Within r2SCAN, Zn/V co-doped zinc-blende AlN (33.3% Zn and 16.7% V, as fractions of cation sites) (fully relaxed Al24Zn16V8N48 supercell, one special quasi-random structure) (remark: not checked against measurements) is found to have an E − Ewz of 9.1 meV per formula unit.
A recoiling N atom in Si2N2O (sinoite structure, axes c < b < a, bonded to 3 Si, 200-atom cell at 0 K, kicked along [0.34 0.45 -1], 51° from pointing at a bonded neighbour, on a line that passes 1.3 Å from the Si atom 1.1 Å ahead) was studied in r2SCAN molecular dynamics (remark: this method missed its lab check in oxides; from the kinematics of one head-on collision with a free atom), where its E_min of H ions to transfer Ed (any surviving defect) equals 65.5 eV, its E_min of He ions to transfer Ed (any surviving defect) equals 23.7 eV, its E_min of B ions to transfer Ed (any surviving defect) equals 16.7 eV, its E_min of F ions to transfer Ed (any surviving defect) equals 16.8 eV, its E_min of Ar ions to transfer Ed (any surviving defect) equals 21.3 eV and its E_min of As ions to transfer Ed (any surviving defect) equals 30.9 eV.
Within RPBE on r2SCAN geometries, substitutional Ru on the Ni sublattice at an anti-phase boundary on (112) in NiAl [Pm-3m, No. 221] (rigid-body shift (1/2)[11-1]) (remark: not checked against measurements) is found to have an E_seg at the site nearest the fault plane, negative for binding of 0.090 eV and a ΔE_seg (most favorable site near the fault, negative = segregation favored) of -0.073 eV.
A C atom (bonded to 3 H and N; one of 6 alike) of intact adsorbed Al(NMe2)3 on α-cristobalite SiO2(101) with 4.9 single silanols per nm² (coverage 0.61 per nm²) was studied in HSE06 ΔSCF on r2SCAN+rVV10 geometries (remark: its lab check passed, but had no case like this; at best metastable, as a reacted form is lower), where its C 1s XPS binding energy referred to the vacuum level of the surface before adsorption and calibrated to a single measured peak equals 290.86 eV.
Within r2SCAN+rVV10, a single Ru adatom on Cu(100) with Ga in a quarter of its top layer (remark: this method missed its lab check on metal adatoms; the added element's arrangement is assumed) is found to have an energy change on adsorbing an isolated atom on the surface (negative if bound) of -4.053 eV.
Within ωB97M-V//ωB97X-D3(BJ), gaseous LaCl (name: lanthanum monochloride) (remark: not checked against measurements; spin-contaminated) is found to have a vertical photodetachment energy of the anion of 0.95 eV.
An O atom (bonded to 2 In and 1 Ga; 2.71 Å from the defect) at an O vacancy (charge 0; the missing O was bonded to 2 In and 1 Ga; nearest metals In at 1.5 Å, Ga at 1.9 Å, Zn at 3.0 Å, In at 3.1 Å and Ga at 3.4 Å) in amorphous InGaZnO4 with a low mass density of 4.75 g cm⁻³ was studied in r2SCAN (remark: such values missed their lab check; a learned potential made the glass; includes a lasting rearrangement of the glass), where its C_Q(¹⁷O) equals 3.76 MHz and its electric field gradient asymmetry parameter equals 0.43.
SiHCl2* → SiHCl* + Cl* on C49 TiSi2(021) (Si-terminated, a < c < b setting) was studied in rev-vdW-DF2 (remark: this method missed its lab check), where its reaction barrier measured from the adsorbed reactant equals 0.58 eV.
the gas-phase reaction SiF4 + HI → SiF3I + HF was studied in ωB97X-D3(BJ), where its activation entropy at 298 K and 1 bar relative to the separated reactants on the singlet surface equals -122.6 J/(mol K) and its zero-point energy of the singlet transition state relative to the separated reactants equals 1.6 kJ mol⁻¹.
The reaction In* + Hhfac(g) → In(hfac)* + H* (on O) at a top In atom (originally bonded to 5 O) on pristine bixbyite In2O3(111) surface (cell area 1.78 nm²) was studied in r2SCAN+rVV10 (remark: not checked against measurements; a state may be metastable), where its energy of reaction for ligand uptake equals -2.47 eV.
Within r2SCAN, an O atom (neighbours In at 2.11 Å (which has 6 O), In at 2.12 Å (6 O), In at 2.14 Å (5 O), In at 2.32 Å (6 O); 3.54 Å from the defect) at an O vacancy (charge +2; the missing O was bonded to 3 In; nearest metals In at 1.9 Å, In at 2.2 Å, In at 2.6 Å, In at 3.5 Å and In at 3.7 Å) in amorphous In-Ga-Zn oxide (In:Ga:Zn = 10:1:1) (remark: such values missed their lab check; a learned potential made the glass; the structure isn't a minimum in HSE06; includes a lasting rearrangement of the glass) is found to have a C_Q(¹⁷O) of 2.23 MHz and an electric field gradient asymmetry parameter of 0.63.
Within CCSD(T)//ωB97X-D3(BJ), the dissociative (e,2e) reaction of gas-phase HfHCl3 leading to neutral HfCl3 and the H⁺ ion (remark: not checked against measurements) is found to have a thermochemical threshold Eth(0 K) of 16.85 eV.
PH3 on the bare ruthenium (0001) surface (molecular adsorption, coverage 0.99 nm⁻²) was studied in rev-vdW-DF2 (remark: at best metastable, as a reacted form is lower in r2SCAN+rVV10), where its closest bonding distance of adsorbate P to surface Ru equals 2.30 angstrom.
an O dangling bond (backed by one Si) near the interface of SiO2 on Si0.75Ge0.25(001) strained to Si (5.4 Å into the amorphous SiO2 from interface 1, Fermi level at the VBM of Si0.75Ge0.25, against H2 molecules) was studied in HSE06 (remark: one site in one model; a charge may be bound only by the small cell; has a partly filled orbital; not checked against measurements), where its E_form(q = 0) with respect to the H-passivated site equals 3.17 eV.
A Zn atom (neighbours O at 1.93, 2.03, 2.03 and 2.05 Å; nearest metal Ga at 2.73 Å; 4.69 Å from the defect) at an O vacancy (charge +1; the missing O was bonded to 1 In, 1 Ga and 2 Zn; nearest metals Ga at 1.6 Å, Zn at 1.8 Å, In at 2.6 Å, Zn at 2.8 Å and Ga at 3.4 Å) in amorphous phase of In-Ga-Zn-O with 1:3:2 cation stoichiometry was studied in HSE06 on r2SCAN geometries (remark: a learned potential made the glass; this form is never the stable one in HSE06), where its s-projected atomic spin population (PAW sphere) equals 0.003 electrons, its p-electron spin moment of the atom within its PAW sphere equals 0.003 electrons and its d-orbital spin population in the atom's PAW sphere equals 0.002 electrons.
An N atom (bonded to H and 2 C; donating an H bond to O) of intact adsorbed pyrrole on hydroxylated monoclinic HfO2(-111), with 2.3 terminal OH and 2.3 bridging OH per nm² (coverage 0.76 per nm²) was studied in r2SCAN ΔSCF on r2SCAN+rVV10 geometries (remark: its lab check passed, but had no case like this), where its N 1s XPS binding energy referred to the vacuum level of the surface before adsorption and calibrated to a single measured peak equals 405.13 eV.
Within PBE0-D3(BJ) on r2SCAN+rVV10 geometries, the reaction Si-O + H2O → Si-OH + H-O of one molecule with one Si-O bond in a-Na2Si2O5 (at the bond with the lowest TS energy found) (remark: barely checked against measurements; a learned potential made the glass; probably about 0.2 eV too low, to judge by coupled cluster on molecules; the search is unsure in glasses with a metal; the attacked bond doesn't fully break; includes the molecule's move from another atom, where it may react more easily) is found to have an activation barrier ΔE‡ referenced to the molecule's most stable precursor state at the bond of 0.72 eV.
Within PBE0-D3(BJ)//ωB97X-D3(BJ), the vapor-phase conversion of Zn(C2H5)2 and OH into Zn(CH3CH)(C2H5) and H2O by an abstraction mechanism (remark: the same calculation in ωB97M-V missed its lab check on activation energies) is found to have an activation enthalpy at 298 K relative to the separated reactants on the doublet surface of -60.9 kJ mol⁻¹.
Within ωB97M-V/C-PCM//B3LYP-D4, SiGe etching by aqueous OH⁻ plus N(CH3)4⁺ (cluster SiH2(GeH3)-GeH3, Si-Ge bond broken) (associative mechanism, 3 additional explicit waters, preformed etchant complex at 1 mol/L) (remark: this method missed its lab check; a structure keeps a stray imaginary mode; the vibrations don't confirm a saddle) is found to have a Gibbs free energy of the first transition state (Si-O bond formation) relative to the separated reactants at 25 °C of 38.3 kJ mol⁻¹.
Within DD-PBE0 on HSE06 geometries, a nearest-neighbor Mg_Si–V_Si pair in 4H-SiC (4H polytype, charge +1, spin 3/2, on the quasi-cubic site of Si and the quasi-cubic site of Si, about C1 symmetry, nucleus: C with 3 Si at 1.84 to 1.86 Å, with the most spin, mean of 2 alike) (remark: a state with opposed spins is lower; the ground state is unsure) is found to have an isotropic ¹³C hyperfine coupling constant of 33.4 MHz, a b(¹³C) (where A∥ = a + 2b) of 20.6 MHz and a N↑ − N↓ in the atom's Voronoi cell of 0.724 electrons.
monoclinic Hf0.5Zr0.5O2 (P21/c) alloyed with Lu and Ta at 12.5% and 12.5% of the metal sites, respectively (fully relaxed Hf12Zr12Lu4Ta4O64 supercell, one special quasi-random structure) was studied in r2SCAN (remark: not checked against measurements), where its relative energy (polar Pca2_1 phase = 0) equals -44.7 meV per formula unit.
The ligand transfer F* + BCl3 → Cl* + BFCl2, which hands Cl to a top Zr atom (originally bonded to 6 F) on β-ZrF4 (-111) surface (cell area 1.80 nm²) was studied in transition-state theory on r2SCAN+rVV10 (remark: this method missed its lab check on barriers), where its log10 of the reaction rate per free site (s⁻¹) from the gas at 1 Torr and 150 °C equals 1.4, its log10 of the reaction rate per free site (s⁻¹) from the gas at 1 Torr and 250 °C equals 1.4, its log10 of the reaction rate per free site (s⁻¹) from the gas at 1 Torr and 350 °C equals 1.4, its log10 of the surface reaction rate constant in s⁻¹ at 150 °C, from the adsorbed state equals 6.6, its log10 of the surface reaction rate constant in s⁻¹ at 250 °C, from the adsorbed state equals 7.6 and its log10 of the surface reaction rate constant in s⁻¹ at 350 °C, from the adsorbed state equals 8.2.
MoCl5 adsorbed on a full inhibitor layer of butanethiol (bound by BuSH + OH* → C4H9S* + H2O; 3.0 per nm²), less one molecule per cell, on hydroxylated m-ZrO2(-111), bridging OH coverage 4.5 nm⁻² (supercell area of 1.33 nm²) was studied in optB88-vdW//r2SCAN+rVV10 (remark: not checked against measurements), where its adsorption energy for molecular (undissociated) adsorption, negative if favorable equals -2.31 eV.
an O vacancy with added N near the interface of amorphous Al2O3 on amorphous InGaZn4O7 (1.0 Å into the amorphous InGaZn4O7 from interface 1) was studied in TASK (remark: one site in one model; a metastable level in HSE06; the glass itself may hold the carrier; includes a wider rearrangement of the stack; the same calculation in HSE06 missed its lab check), where its (+2/+1) charge transition level above the VBM of amorphous InGaZn4O7 equals 0.84 eV.